| Compound | Space group | System | Functional | Remark | Result |
|---|---|---|---|---|---|
| gaseous SiCl(OH)3 | - | - | ωB97X-D3(BJ) | - | dipole moment 0.68 D |
| Ga_Se in free-standing monolayer 2H-WSe2 | - | - | r2SCAN+rVV10 | a lower bound, as the guest's own compounds aren't counted; not checked against measurements | E_form (neutral, W-rich, solid Ga reservoir) 2.78 eV; E_form (neutral, Se-rich, solid Ga reservoir) 3.59 eV |
| a-Al2O3 with a surface OH coverage of 7.2 per nm² | - | reaction O-H* + MoO2Cl2 → O-MoO2Cl* + HCl at a full inhibitor layer of chlorotrimethylsilane (bound by SiMe3Cl + H* → SiC3H9* + HCl; 2.7 per nm²), less one molecule per cell,, simulation cell cross-section 1.11 nm² | r2SCAN+rVV10 | not checked against measurements; one patch of a glass that a learned potential made; the slab has a lower form | energy of the transition state with respect to the separated reactants -0.10 eV; activation energy from the adsorbed state 1.09 eV; energy change of reaction from isolated reactants to adsorbed products -0.66 eV; energy of the separated products relative to the separated reactants -0.27 eV |
| gaseous SnCl2I | - | name: dichloroiodotin | ωB97M-V//ωB97X-D3(BJ) | not checked against measurements; probably a little low, as the bonds to iodine come out too short | vertical electron affinity 3.25 eV; vertical electron detachment energy of the anion 4.33 eV |
| gas-phase dissociative ionization e⁻ + ZnMe(nPr) → Zn(nPr) + CH3⁺ + 2 e⁻ | - | - | B2GP-PLYP-D3(BJ)//ωB97X-D3(BJ) | not checked against measurements | 0 K thermochemical threshold energy 12.77 eV |
| the gas-phase dissociative electron attachment e⁻ + SiMe2(NCO) → SiMe(NCO) + CH3⁻ | - | - | CCSD(T)//ωB97X-D3(BJ) | not checked against measurements | 0 K thermochemical threshold energy 2.32 eV |
| aqueous cleavage of the In-O bond of In(OH)2(H2O)-OZn(OH)(H2O)2 (a cluster model of an oxide of In, Ga, Zn or Sn, such as IGZO or ITO) by water | - | hydrolysis in pure water, 3 additional explicit water molecules | PBE0-D3(BJ)/SMD//B3LYP-D4 | this method missed its lab check; the metal has fewer neighbors than in many solids, so may react far more easily than its film; the metal may hold too few waters; ωB97M-V's barriers on metals are below measured ones; forms with a further bridge, which can be much lower, were left out | overall free-energy barrier ΔG‡ (25 °C, largest climb from the reactants or any earlier minimum) 38.9 kJ/mol; log10 of the Eyring rate constant per bond (s⁻¹) in pure water at 25 °C 6.0 |
| H2 adsorbate on ruthenium (0001) with ethylbenzene preadsorbed at an areal density of 1.3 nm⁻² | - | 1.59 nm² cell, PhEt: ethylbenzene | rev-vdW-DF2 | this method missed its lab check on clean surfaces | chemisorption or physisorption energy (negative if bound) -0.49 eV |
| gas-phase reaction Ga(triaz)3 → Ga(triaz)2 + triaz | - | triaz: 1,3-diisopropyltriazenido | a collision-limit estimate on r2SCAN-D4//PBE0-D3(BJ) | not checked against measurements | log10(k∞,max/s⁻¹) at 200 °C -12.8; log10(k∞,max/s⁻¹) at 300 °C -6.6; log10(k∞,max/s⁻¹) at 400 °C -2.3 |
| wurtzite GaN | - | V_N-P_N associate, lowest-energy structure taken separately for each charge | DFT-HSE06 | not checked against measurements | change in defect formation energy at -1.5% volumetric strain under hydrostatic deformation, charge state 0 222 meV; change in defect formation energy at +1.5% volumetric strain under hydrostatic deformation, charge state 0 -227 meV; formation energy at -2% (001) biaxial strain relative to the unstrained crystal, q = 0 332 meV; formation energy at +2% (001) biaxial strain relative to the unstrained crystal, q = 0 -448 meV; formation energy at -1% strain under [100] uniaxial stress relative to the unstrained crystal, charge state 0, energetically most favourable orientation 9 meV; formation energy at +1% strain under [100] uniaxial stress relative to the unstrained crystal, charge state 0, energetically most favourable orientation -98 meV |
| gas-phase reaction [CuCl]2 → 2 CuCl | - | - | ωB97M(2)//PBE0-D3(BJ) | not checked against measurements | Δ_dissH(298 K) 224.7 kJ/mol |
| CH3CH(a) → CH3C(a) + H(a) on the Si-terminated (10-12) face of TaSi2 | - | - | rev-vdW-DF2 | not checked against measurements | surface reaction energy ΔE, each adsorbate in its own cell -0.24 eV |
| pristine Cu(111) | - | reaction [C2H3O2]* + Hf(NEtMe)4 → NEtMe* + [C2H3O2]Hf(NEtMe)3* (Hf(NEtMe)4 = tetrakis(ethylmethylamido)hafnium) at a full inhibitor layer of acetic acid (bound by AcOH → C2H3O2* + ½ H2; 6.7 per nm²), less one molecule per cell,, simulation cell cross-section 1.48 nm² | optB88-vdW//r2SCAN+rVV10 | not checked against measurements; a product has no bond to the surface, and might desorb | energy change of reaction from isolated reactants to adsorbed products -1.30 eV |
| a-TiO2 | - | reaction Ti-O + NH3 → Ti-NH2 + H-O of one molecule with one Ti-O bond, one site chosen for a low-lying TS, d(Ti–O) = 1.78 Å, ∠Ti–O–Ti = 131°, 5 O on the attacked Ti, 2 Ti on the leaving O | r2SCAN on r2SCAN+rVV10 geometries | not checked against measurements; a learned potential made the glass; the search is unsure in glasses with a metal | energy of the pre-reaction complex relative to the gas-phase molecule and the bare glass -0.25 eV |
| 4L MoS2 (AbA/BcB/CaC/AbA) | - | stacking listed bottom to top, anions in uppercase | rev-vdW-DF2 with spin-orbit coupling | not checked against measurements | average electrostatic potential at the atoms of layer 2 relative to those of layer 1 (layers numbered from the bottom) -52.8 mV; average electrostatic potential at the atoms of layer 3 relative to those of layer 2 (layers numbered from the bottom) -63.1 mV; average electrostatic potential at the atoms of layer 4 relative to those of layer 3 (layers numbered from the bottom) -71.2 mV |
| clean 2×1 surface of pseudomorphic Si0.5Ge0.5(001) with the Si in-plane lattice parameter (in-plane strain −2.0%) | - | reaction Al (adatom) + Si (top layer) → Al (top layer) + Si (adatom) (an adatom's exchange into the top layer), periodic surface cell, 2.36 nm² | rev-vdW-DF2//r2SCAN+rVV10 | not checked against measurements; one random arrangement of the alloy | activation energy 1.10 eV; reverse barrier relative to an intermediate state 0.58 eV |
| a-InGaZnO (In:Ga:Zn = 5:1:3) | - | O atom (bonded to 2 Ga and 1 Zn; 2.53 Å from the defect) at interstitial H (charge -1; as a hydroxyl; nearest metals Ga at 2.4 Å, Ga at 2.5 Å, In at 2.6 Å, Zn at 3.0 Å and In at 3.1 Å) | DFT-r2SCAN | such values missed their lab check; a learned potential made the glass; it may ionize in a larger cell; metals trap two of the electrons, and in HSE06 such forms are almost never as stable as charge +1; includes a lasting rearrangement of the glass | ¹⁷O QCC (C_Q) 3.93 MHz; quadrupolar asymmetry 0.44 |
| Al | Fm-3m, cubic | freestanding [110]-oriented nanowire, 1.47 nm in diameter,, periodic cell of 30 atoms, current parallel to the wire, at 300 K | DFT-r2SCAN | not checked against measurements | ballistic conductance G_b 21.5 G₀; conductance per unit cross-section in the ballistic limit 0.986 ×10¹⁵ S/m²; bulk-normalized ballistic conductance per area 0.718; conductivity ratio σ/σ_bulk assuming equal, constant relaxation times 0.579 |
| wurtzite ZnO with Na on 4.17% of the cation sites and compensating vacancies on 2.08% of the O sites | - | fully relaxed, single Zn46Na2O47 SQS, single domain | r2SCAN+rVV10 | not checked against measurements | e33 1.31 C/m2; e31 -0.65 C/m2; e15 -0.50 C/m2; e31,f -1.37 C/m2 |
| gaseous IrBr | - | name: iridium monobromide | ωB97M-V//ωB97X-D3(BJ) | not checked against measurements | vertical ionization potential 8.92 eV; IE_ad 8.90 eV |
| dissociative electron ionisation of an isolated TeH(CF3) molecule into Te(CF3)⁺, atomic hydrogen and 2 outgoing electrons | - | - | r2SCAN-D4//ωB97X-D3(BJ) | not checked against measurements | 0 K thermochemical threshold energy 11.86 eV |
| the gas-phase dissociative ionization e⁻ + AlH3(NEtMe2) → AlH3 + NEtMe2⁺ + 2 e⁻ | - | - | PBE0-D3(BJ)//ωB97X-D3(BJ) | not checked against measurements | 0 K thermochemical threshold energy 8.78 eV |
| monoclinic ZrO2 | - | H_i-N_O associate, charge +1, spin 1/2, on the O site with 3 Zr at a mean 2.09 Å, about C1 symmetry, nucleus: O with 3 Zr at 2.07 to 2.15 Å, 2.67 Å from the atom with the most spin | r2SCAN on HSE06 geometries | this charge is never the stable one; in a test radical the isotropic part was over 25% off the all-electron value | ¹⁷O hyperfine coupling (A_xx + A_yy + A_zz)/3 -3.96 MHz; axial component of the ¹⁷O hyperfine tensor, (A∥ − A_iso)/2 -3.57 MHz |
| gas-phase reaction Si(allyl)H3 → SiH3 + allyl | - | - | r2SCAN-D4//PBE0-D3(BJ) | not checked against measurements | bond dissociation enthalpy (BDE) at 298 K 263.6 kJ/mol |